Calculated properties

VSn2S4Se2 [C2/m], sheet, 2 layers; r2SCAN+D3(BJ); E<sub>vac</sub> − E<sub>CBM</sub>: 6.18 eV
Nb<sub>2</sub>Sn<sub>3</sub>S<sub>10</sub> (niobium tin sulfide) [C2/m], nanosheet, 2 monolayers; rev-vdW-DF2; E<sub>vac</sub> − E<sub>CBM</sub>: 5.76 eV
Cs4RuO4 [I4/m], (001) surface, 5.9 Å film; HSEsol (remark: not the ground state); E<sub>vac</sub> − E<sub>CBM</sub>: 0.72 eV
Tl5F3Br2 [C2/m], (010) surface, 6.4 Å film; DFT-r2SCAN; E<sub>vac</sub> − E<sub>CBM</sub>: 3.16 eV
CaHgO<sub>2</sub> (calcium mercury oxide) [P6<sub>3</sub>/mmc], (11-20) facet, slab thickness = 8.9 Å; DFT-HSE06; E<sub>vac</sub> − E<sub>CBM</sub>: 1.87 eV
Pb<sub>4</sub>SnSe<sub>4</sub>Te (010) [Cm], slab thickness = 8.7 Å; LAK; E<sub>vac</sub> − E<sub>CBM</sub>: 3.37 eV
RbAgS<sub>3</sub> (rubidium silver sulfide) [C2/c], (001) facet, slab thickness = 3.5 Å; DFT-PBEsol; E<sub>vac</sub> − E<sub>CBM</sub>: 2.72 eV
AsP, Ge atom occupying an As lattice site in a sheet, 12.5% Ge-doped; HSEsol; E<sub>vac</sub> − E<sub>CBM</sub>: 4.72 eV
SrAgTaS<sub>4</sub> (strontium silver tantalum sulfide) [P2<sub>1</sub>/m], (001) facet, slab thickness = 7.7 Å; rev-vdW-DF2; E<sub>vac</sub> − E<sub>CBM</sub>: 3.64 eV
WMoS<sub>3</sub>Se [Pmn2<sub>1</sub>], nanosheet, 3 monolayers; rVV10 (remark: doubtful); E<sub>vac</sub> − E<sub>CBM</sub>: 5.14 eV
ZnSiO<sub>3</sub> (010) [Pnc2], slab thickness = 10.8 Å; DFT-r2SCAN; E<sub>vac</sub> − E<sub>CBM</sub>: 3.55 eV
Pb<sub>2</sub>CdSeTe<sub>2</sub> (110) [C2/m], slab thickness = 4.2 Å; DFT-HSE06; E<sub>vac</sub> − E<sub>CBM</sub>: 3.12 eV
InGa<sub>5</sub>N<sub>6</sub> (indium gallium nitride) [C2], (100) facet, slab thickness = 14.6 Å; PBEsol+D3(BJ); E<sub>vac</sub> − E<sub>CBM</sub>: 4.56 eV
MgHg<sub>2</sub>Te<sub>3</sub> (magnesium mercury telluride) [Imm2], (010) facet, slab thickness = 13.8 Å; TASK; E<sub>vac</sub> − E<sub>CBM</sub>: 4.00 eV
CaGeO<sub>3</sub> (001) [C2/c], slab thickness = 10.7 Å; revTPSS; E<sub>vac</sub> − E<sub>CBM</sub>: 2.54 eV
AuCoF<sub>6</sub> (gold cobalt fluoride) [P-1], nanosheet, 2 monolayers; rMS-RPBEl; E<sub>vac</sub> − E<sub>CBM</sub>: 7.05 eV
AgBiOSe (101) [P4/nmm], slab thickness = 11.0 Å; DFT-r2SCAN; E<sub>vac</sub> − E<sub>CBM</sub>: 4.51 eV
Mg<sub>2</sub>Nb<sub>2</sub>O<sub>7</sub> (magnesium niobium oxide) [C2/m], (110) facet, slab thickness = 5.2 Å; DFT-r2SCAN; E<sub>vac</sub> − E<sub>CBM</sub>: 3.44 eV
InRhF<sub>6</sub> (indium rhodium fluoride) [C2/m], nanosheet, 3 monolayers; r2SCAN+D3(BJ); E<sub>vac</sub> − E<sub>CBM</sub>: 5.61 eV
HfO2 [P42/nmc], (100) surface, 8.9 Å film; PBE0@PBE; E<sub>vac</sub> − E<sub>CBM</sub>: 1.04 eV [experimental value: HfO2 (phase not stated): electron affinity = 2.7 eV]
Mg<sub>2</sub>Cd<sub>3</sub>SeTe<sub>4</sub> (11-20) [R3m], slab thickness = 9.0 Å; HSE12; E<sub>vac</sub> − E<sub>CBM</sub>: 3.51 eV
KBiS<sub>2</sub> (potassium bismuth sulfide) [P-3m1], (11-20) facet, slab thickness = 8.1 Å; DFT-HSE06; E<sub>vac</sub> − E<sub>CBM</sub>: 2.30 eV
GaAlSe<sub>3</sub> (gallium aluminum selenide), nanosheet; rMS-RPBEl; E<sub>vac</sub> − E<sub>CBM</sub>: 3.71 eV
KNa<sub>2</sub>P (potassium sodium phosphide) [Pmmn], (010) facet, slab thickness = 16.0 Å; DFT-HSE06; E<sub>vac</sub> − E<sub>CBM</sub>: 1.97 eV